Calculations on Li$_{2}$PdBr$_{4}$ in P4/mmm with RPBE yield a volume per atom of 29 Å³/atom.
Calculations on a 2D slab of SnS$_{2}$ (in-plane strain: +0.75%, biaxial) with PBEsol yield a lowest zone-centre optic mode frequency (negative when imaginary) of 195.9 1/cm.
Calculations on FeSe in P63/mmc (-0.75% uniaxial strain along [1-100]) with PBEsol yield a density of states N(E) averaged over approximately E$_{F}$ ± 0.2 eV of 1.047 states/eV per atom, a ⟨v$_{F}$⟩ of 2.692 10⁵ m/s, a spin polarization P close to the Fermi level of -36.86 %, a maximum local spin moment of 1.736 μB, an E(ε) − E(0) of 0.284 meV/atom and a stress along the uniaxial loading direction (positive for tension) of -0.835 GPa.
With revPBE, we obtain for Ag5CuSn2 in Pmm2 (remark: doubtful: it includes the strain energy of another functional's geometry) a ΔH$_{f}$ of 0.0 eV atom⁻¹.